DFT results

With DFT-HSE06, we obtain for L21 Pd₂ZrAl (DFT-r2SCAN optimised crystal structure) (remark: the lattice has imaginary phonons at 295 K in one or more functionals) a mean Fermi velocity of 5.62 ×10⁵ m/s.
Calculations on an N atom (bonded to 2 H, and to Ti of the surface) of intact adsorbed NH2 on clean TiN(100) (at a coverage of 0.86/nm²) with r2SCAN on r2SCAN+rVV10 geometries (remark: the hole is probably overscreened in this small cell) yield a Bader charge of N (with the core hole, counting its charge) of -1.35 e and an adsorbate's gain of Bader electrons with the core hole (which overstates the charge transfer) of 0.46.
Calculations on cubic Li₂RhGa in F4̄3m, No. 216 with r2SCAN + Boltzmann transport with electron-phonon scattering (remark: this method missed its lab check) yield a phonon-limited resistivity at 295 K of 8.15 μΩ cm and an electron mean free path at 295 K, as ρλ over the phonon-limited resistivity of 11.7 nm.
Calculations on BCl* → B* + Cl* on Ir(111) with harmonic transition-state theory on RPBE//rev-vdW-DF2 yield a log10 of the forward rate constant in s⁻¹ (200 °C) of -3.6, a log10 of the forward rate constant in s⁻¹ (300 °C) of -0.8, a log10 of the forward rate constant in s⁻¹ (400 °C) of 1.1 and a log10 of the backward rate constant in s⁻¹ (300 °C, per site at unit coverages) of 8.3.
Calculations on substitutional Ce_Zr defect at the (010) 180° domain wall of Pca2_1 ZrO₂ (defect of charge 0 at (0, 0, 0) in paraelectric parent coordinates, one per 54 Å² of wall, tetragonal pattern unreversed, polar layers unshifted, oxygen staying within its cation tetrahedron as the wall advances) with r2SCAN+rVV10 (remark: not checked against measurements) yield a barrier for the wall to step through the defect (easier direction) of 0.069 eV, a barrier for the wall to step through the defect (harder direction) of 0.175 eV, a highest overall climb for the wall to pass the defect (easier direction) of 0.362 eV, a highest overall climb for the wall to pass the defect (harder direction) of 0.362 eV and a barrier for the same area of wall without the defect of 0.096 eV.
Calculations on an N atom (in C2H6N; bonded to 2 C, and to Ga of the surface) of reacted Ti(NMe2)4 (split into C6H18N3Ti (on O and Zn) and C2H6N (on Ga)) on pristine surface of amorphous InGaZnO₄ (at a coverage of 0.86/nm²) with r2SCAN ΔSCF on r2SCAN+rVV10 geometries (remark: not checked against measurements; one small patch, and a learned potential made the glass; other products may be lower) yield a core-level N 1s binding-energy shift (relative to N bonded to 2 C and Ti in gaseous Ti(NMe2)4) of 0.85 eV, an initial-state part of the N 1s shift (relative to N bonded to 2 C and Ti in gaseous Ti(NMe2)4) of 1.59 eV and a final-state (screening) part of the N 1s shift (relative to N bonded to 2 C and Ti in gaseous Ti(NMe2)4) of -0.74 eV.
Calculations on the etch step (*N)2SiF2 + HCl(g) → (*N)SiClF2 + *NH (HCl breaking the Si-N back bond; once the site has reacted with 1 HF) on amorphous Si₃N₄ with NH₂ and NH surface densities of 4.3 and 4.3 nm⁻² (attack on the 1.73 Å bond of the Si with pre-reaction bonds to F (1.59, 1.61 Å) and N (1.73, 1.75 Å), in a cell of 1.16 nm²) with r2SCAN+rVV10 (remark: not checked against measurements; its edge-sharing tetrahedra may be unusually reactive; one patch of a glass that a learned potential made; one site of one small amorphous model; the surface is metastable, as it has a lower form) yield a reaction energy (from the separated reactants to the product) of 0.63 eV.
Calculations on an adsorbed F atom on TaSi₂(101̄2) with Si termination (F at 1.0 at./nm², strongest binding site) with rev-vdW-DF2 yield a vibrational frequency of F in the fixed host (lowest of three modes) of 68 cm⁻¹, a vibrational frequency of F in the fixed host (middle of three modes) of 106 cm⁻¹ and a vibrational frequency of F in the fixed host (highest of three modes) of 591 cm⁻¹.
With RPBE//r2SCAN+rVV10, we obtain for the etch step *WCl4 + *Cl → WCl5(g) (the W is an adatom, and takes Cl from the terrace) on W(110) at a terrace loading of 5.3 Cl/nm² (1.13 nm² supercell) (remark: not checked against measurements; the open-shell product is less sure) a reaction energy (to the separated products) of 2.95 eV and a desorption energy of the gaseous product of 2.69 eV.
With DFT-PBEsol, we obtain for ZrO₂ (polar orthorhombic, Pca2_1) with Sc on 6.25% of cation sites and O-site vacancies of which 1.56% of O sites are compensating and 1.56% uncompensated (zero stress, one Zr₃₀Sc₂O₆₂ special quasirandom structure (SQS)) (remark: not checked against measurements) a mean static permittivity (at fixed strain) of 26.6, a mean optical permittivity of 5.70, a static permittivity along the long axis a (at fixed strain) of 22.4, a static permittivity along b (at fixed strain) of 28.2 and a static permittivity along the polar axis c (at fixed strain) of 29.2.
Calculations on interstitial Ta in α-Al2O3 in R-3c with DD-RSH-CAM (remark: a lower state may be missing; a further charge may be stable; this method missed its lab check) yield a lowest stable charge of -3 e.
With r2SCAN+rVV10, we obtain for zinc blende ZnO with Mg on 33.3% of the cation sites (stress-free, one quasi-random Zn32Mg16O48 cell) an effective coordination number of Zn of 4.0, a mean bond length of Zn of 1.970 Å, an effective coordination number of Mg of 4.0, a mean bond length of Mg of 1.959 Å, an effective coordination number of O of 4.0 and a mean bond length of O of 1.967 Å.
With DD-PBE0 on HSE06 geometries, we obtain for a vacancy of Mg in MgO in Fm-3m (charge +2, spin 2, about D4h symmetry, nucleus: O with 5 Mg at 2.07 to 2.10 Å, 3.0 Å from the atom with the most spin, mean of 2 alike) (remark: HSE06, which gave the structure, may spread the hole too far) an isotropic ¹⁷O hyperfine coupling a of -6.37 MHz, an axial ¹⁷O hyperfine coupling b (A∥ = a + 2b) of -5.53 MHz, a quadrupole coupling eQVzz/h of ¹⁷O of -1.85 MHz and a net spin on the atom (in its Voronoi cell) of 0.173 electrons.
With transition-state theory on ωB97M-V//r2SCAN+rVV10, we obtain for the reaction C5H15N2Si* + H* → CH4 + C4H12N2Si* at a full inhibitor layer of tris(dimethylamino)(methyl)silane (bound by SiMe(NMe2)3 + H* → SiC5H15N2* + C2H7N; 1.4 per nm²) on amorphous SiO₂ with 4.1 OH per 100 Å² of surface (surface cell area 1.45 nm²) (remark: r2SCAN+rVV10 missed its lab check on layers' densities and losses; one patch of a glass that a learned potential made; the saddle may be that of another motion; the slab has a lower form) a Arrhenius activation energy of the forward reaction (250 °C) of 2.74 eV, a log10 of the rate constant of the forward reaction in s⁻¹ (250 °C) of -12.3 and a log10 of the reverse rate constant in s⁻¹ (250 °C) of -18.3.
Calculations on the band of the scissor of NH2 bonded to Al (2 modes per cell) at the reacting site before the step N-H* + SiMe3(NMe2) → N-SiMe3* + HNMe2 on AlN(101̄0) slab with a single H adsorbed on every top-layer N and a single NH₂ on every top-layer Al (0.9 nm² surface cell) with rev-vdW-DF2 (remark: not checked against measurements) yield an infrared intensity (per cell, field normal to the surface) of 31 km/mol.
Calculations on the reaction C (second layer) + Si (top layer) → C (top layer) + Si (second layer) (direct exchange between the top two layers; the two bonded atoms swap places directly, with no adatom or vacancy to help) on chlorine-terminated Si(001)-2×1 surface (2.36 nm² supercell) with transition-state theory on HSE06-D3(BJ)//r2SCAN+rVV10 (remark: not checked against measurements) yield a log10 of the rate constant of crossing the barrier in s⁻¹ (400 °C) of -10.6, a log10 of the rate constant of crossing the barrier in s⁻¹ (600 °C) of -5.1, a log10 of the rate constant of crossing the barrier in s⁻¹ (800 °C) of -1.6 and a log10 of the rate constant of crossing the barrier in s⁻¹ (1000 °C) of 0.8.